DFT results

At the SevenNet-l3i5+D3(BJ) (machine-learned potential) level, orthorhombic PZT 50/50 [Pmm2] (started as Pm) shows an enthalpy of formation of -2.42 eV/atom.